Crystal & System & Functional & Remark & Result \\
\hline
Al0.67Sc0.33N:Ga (33.3 cat%), layered hexagonal structure with the layers fixed flat & unstressed, disorder represented by a single Sc16Al16Ga16N48 quasirandom cell & DFT-PBEsol & - & lattice constant a 3.445 Å; lattice constant c 4.397 Å \\
a-InGaZnO (In:Ga:Zn = 2:1:1) & O atom (bonded to 3 In and 1 Ga; 3.99 Å from the defect) at interstitial H (charge -1; as a hydroxyl; nearest metals Zn at 2.4 Å, Ga at 2.9 Å, In at 2.9 Å, In at 2.9 Å and In at 3.0 Å) & DFT-r2SCAN & not checked against measurements; a learned potential made the glass; it may ionize in a larger cell; metals trap two of the electrons, and in HSE06 such forms are almost never as stable as charge +1; without the cell's charged background, about 0.2 eV higher per unit of positive charge; with the core hole its sign may differ & initial-state O 1s binding-energy shift (relative to its element's mean in the defect-free film) 0.39 eV; initial-state O 1s binding-energy shift (relative to the same atom without the defect) 0.30 eV \\
amorphous indium-zinc oxide (1:1 In:Zn) & In atom (bonded to 5 O at 2.07 to 2.29 Å), quenched sample no. 1, free of defects & HSE06 on r2SCAN geometries & such values missed their lab check, which had only other elements; a learned potential made the glass & quadrupole coupling C_Q of ¹¹⁵In -241 MHz \\
*CH2OH → *CH2 + *OH on the Si-terminated (10-12) facet of TaSi2 & - & harmonic transition-state theory on optB88-vdW//rev-vdW-DF2 & the same calculation in rev-vdW-DF2 missed its lab check on barriers; the surface itself rearranges & log10 of the backward rate constant in s⁻¹ (300 °C, per site at unit coverages) -4.4 \\